When Na4Br3Cl (Pm-3m) is calculated with revPBE, the directionally averaged hole effective mass (harmonic mean) is 1.164 m_e.
When ordered In₀.₅Al₀.₅N (R3m, No. 160) (+0.8% uniaxial strain along [0001]) is calculated with GGA-PBE, the directionally averaged hole effective mass (harmonic mean) is 0.278 m_e, the ΔE vs. the undeformed cell is 0.741 meV per atom and the uniaxial normal stress (compression negative) is 2.341 GPa.
We ran r²SCAN on Mg2InGa3O8 (R-3m) (-0.8% biaxial strain in the (0001) plane) (remark: doubtful) and found that its directionally averaged hole effective mass (harmonic mean) is 1.531 m_e.
We ran GGA-PBE on cubic perovskite YAlO3 (Pm-3m) and found that its directionally averaged hole effective mass (harmonic mean) is 0.740 m_e.
We ran GGA-PBEsol on Li₂NiH₄ (I4/mmm, No. 139) and found that its directionally averaged hole effective mass (harmonic mean) is 2.100 m_e, its G_H is 16.56 GPa, its VRH-averaged elastic modulus E is 42.93 GPa, its C11 is 101.2 GPa and its C12 is 4.37 GPa.
When monoclinic NaOH (P21/m) is calculated with r²SCAN (remark: doubtful), the directionally averaged hole effective mass (harmonic mean) is 1.454 m_e.
We ran DFT-LDA on AlF₃ (aluminium trifluoride) (Pm-3m, No. 221) (-1% biaxial strain in the (001) plane) (remark: doubtful) and found that its directionally averaged hole effective mass (harmonic mean) is 2.453 m_e.
When H₄MnO₂BrCl (Cm, No. 8) is calculated with r²SCAN (remark: doubtful), the directionally averaged hole effective mass (harmonic mean) is 1.870 m_e.
When ScGaIn₂O₆ (R3, No. 146) (+5.4% shear strain between [11-20] and [0001]) is calculated with GGA-PBE (remark: doubtful), the directionally averaged hole effective mass (harmonic mean) is 2.034 m_e.
We ran GGA-PBE on GaIn2N3 (P-3m1) (on the lattice of AlIn2N3) (remark: doubtful) and found that its directionally averaged hole effective mass (harmonic mean) is 0.607 m_e.
When Y4HfZrO10 (Amm2) is calculated with r²SCAN, the directionally averaged hole effective mass (harmonic mean) is 1.708 m_e.
When ordered W₀.₅Mo₀.₅Se₂ (Pmmn, No. 59) (+0.5% biaxial strain in the (010) plane) is calculated with GFN1-xTB (tight binding), the directionally averaged hole effective mass (harmonic mean) is 1.063 m_e, the ΔE vs. the undeformed cell is 0.547 meV per atom and the average of the two in-plane principal stresses (tension taken as positive) is 0.886 GPa.
When AgCoAsCl (R3m, No. 160) is calculated with GGA-PBEsol, the directionally averaged hole effective mass (harmonic mean) is 4.088 m_e.
We ran GGA-PBE on La₄MgOS₆ (P6₃mc, No. 186) (+3% uniaxial strain along [0001], other dimensions held) and found that its directionally averaged hole effective mass (harmonic mean) is 0.796 m_e, its ΔE vs. the undeformed cell is 7.581 meV per atom and its uniaxial normal stress (compression negative) is 3.538 GPa.
We ran PBE+D3(BJ) on ordered MoS₁.₅Se₀.₂₅Te₀.₂₅ (Pm, No. 6) (+2.25% shear strain between [010] and [001]) and found that its directionally averaged hole effective mass (harmonic mean) is 0.879 m_e, its ΔE vs. the undeformed cell is 0.615 meV per atom and its shearing stress is 0.472 GPa.
When ordered Ge₀.₁₈₇₅Si₀.₈₁₂₅ (Pm, No. 6) (+1.5% biaxial strain in the (001) plane) is calculated with GGA-PBEsol, the directionally averaged hole effective mass (harmonic mean) is 0.190 m_e.
We ran revPBE on Sc₂Ge₂S₅ (P-3m1, No. 164) and found that its directionally averaged hole effective mass (harmonic mean) is 0.506 m_e.
We ran SCAN on ZnSe (zinc monoselenide) (P6₄22, No. 181) (remark: doubtful) and found that its directionally averaged hole effective mass (harmonic mean) is 0.391 m_e. Experimentally, ZnSe (zincblende, F-43m) has a hole mass of 0.6 m_e (300 K).
When Sr₂AlNbO₆ (strontium aluminum niobate) (P4/mmm, No. 123) is calculated with GGA-PBE (remark: doubtful), the directionally averaged hole effective mass (harmonic mean) is 1.247 m_e.
We ran DFT-LDA on Zn₃SeTe₂ (Imm2, No. 44) and found that its directionally averaged hole effective mass (harmonic mean) is 0.149 m_e, its G_H is 27.79 GPa, its VRH-averaged elastic modulus E is 72.19 GPa, its Poisson's ratio from the Hill-averaged bulk and shear moduli is 0.299 and its longitudinal sound velocity v_l (polycrystalline) is 4.095 km s⁻¹.
We ran r²SCAN on BaSrHfTiO6 (Cm) (-2% uniaxial strain along [001]) (remark: doubtful) and found that its directionally averaged hole effective mass (harmonic mean) is 1.240 m_e.
We ran r²SCAN on defect chalcopyrite zinc indium telluride (at 3 GPa) and found that its directionally averaged hole effective mass (harmonic mean) is 0.222 m_e.
When CuCNSe (R3m, No. 160) is calculated with r²SCAN, the directionally averaged hole effective mass (harmonic mean) is 0.508 m_e.
When Cs2AgCuO2 (C2/m) is calculated with GGA-PBE, the directionally averaged hole effective mass (harmonic mean) is 1.334 m_e.
We ran GGA-PBEsol on AlFe3O6 (R3) (remark: doubtful) and found that its directionally averaged hole effective mass (harmonic mean) is 1.474 m_e.
When ordered MgSn₀.₅Ge₀.₅O₃ (R3, No. 146) is calculated with r²SCAN, the directionally averaged hole effective mass (harmonic mean) is 2.267 m_e.
We ran GGA-PBE on tetragonal lead(II) titanate (-0.8% uniaxial strain along [110]) and found that its directionally averaged hole effective mass (harmonic mean) is 0.487 m_e.
We ran GGA-PBEsol on ScGe₂TaO₆ (Fm-3m, No. 225) (at 1.5 GPa) (remark: doubtful) and found that its directionally averaged hole effective mass (harmonic mean) is 1.545 m_e.
We ran DFT-LDA on Na₂GeO₃ (sodium metagermanate) (Cmc2₁, No. 36) (at 15 GPa) and found that its directionally averaged hole effective mass (harmonic mean) is 2.621 m_e.
We ran GGA-PBE on Ta₂O₅ (ditantalum pentoxide) (Pmm2, No. 25) and found that its directionally averaged hole effective mass (harmonic mean) is 1.887 m_e.
We ran r²SCAN on Ca₂PbO₄ (dicalcium lead tetraoxide) (Pbam, No. 55) and found that its directionally averaged hole effective mass (harmonic mean) is 1.818 m_e.
We ran GGA-PBEsol on Hf2ZrTiO8 (Pm) (-2.4% uniaxial strain along [001]) (remark: doubtful) and found that its directionally averaged hole effective mass (harmonic mean) is 1.344 m_e.